Y2RuNiZn (Imm2), -2% biaxial strain in the (001) plane
functional: r²SCAN
remark: without LO-TO splitting
ω_max(Γ): 210 1/cm

monoclinic SrSnP₂O₈ (C2/m)
functional: GGA-PBEsol
effective mass of electrons: 0.64 m_0

orthorhombic WMoRu₂ (Cmmm)
functional: GGA-PBEsol
volume: 14.4 Å³/atom

tetragonal MgSn₂S₂Se (I4/mmm)
functional: LDA
onset energy of strong light absorption (abs. coeff. 10/μm): 1.454 eV
reflectance at 589 nm: 47.35 %
RI at 589 nm: 4.521
extinction coefficient k at 589 nm: 1.965
RI at 193 nm: 1.488
extinction coefficient k at 193 nm: 1.841